According to PBEsol, the (110) surface of MgRh5Zn4 (P4/mmm) (8.5 Å film) has an E_vac − E_F of 4.76 eV.
At the HSE06 level, a neutral nickel vacancy (V_Ni) (site 2 of 3) in ScNi7 (P-6m2, no. 187) (supercell of 24 atoms, under scandium-rich conditions) (remark: doubtful: it includes the strain energy of another functional's geometry) shows a formation energy E_f of 0.58 eV.
At the optB88-vdW level, a neutral nitrogen vacancy (V_N) (next to 3 Hf and 3 Zr) in Hf6ZrC3N4 (C2/m, no. 12) (42-atom cell, chemical potentials of the pure elements) (remark: doubtful: it includes the strain energy of another functional's geometry) shows a formation energy E_f of 3.94 eV.
According to vdW-DF3-opt1, the (101) surface of Y5Sc4In4 (I4/m, no. 87) (8.8 Å thick) has an E_vac − E_F of 3.45 eV.
At the PET-OMat-S (machine-learned potential) level, cobalt replacing chromium (Co_Cr) (site 2 of 3) in Cr2Se3 (P-31c, no. 163) (site fraction 1/16) shows a substitution energy E_sub of 0.88 eV.
According to r2SCAN, chlorine replacing fluorine (Cl_F) in HfTiF6 (Fm-3m, no. 225) (site fraction 1/24) has an electronic DOS in a window of about ±0.4 eV centered on the Fermi energy of 0.117 states/eV per atom, a spin polarisation near the Fermi level of 99.64 %, a total magnetization of the cell of 8 μB and a maximum local spin moment of 1.484 μB.
According to optB86b-vdW, Sr4Mg4GaSiSn2 (Pm, no. 6) has an electronic DOS in a window of about ±0.4 eV centered on the Fermi energy of 0.303 states/eV per atom.
At the AM05 level, Pd8BiP3 (Cm, no. 8) (remark: doubtful: it includes the strain energy of another functional's geometry) shows an enthalpy of formation of -0.41 eV/atom.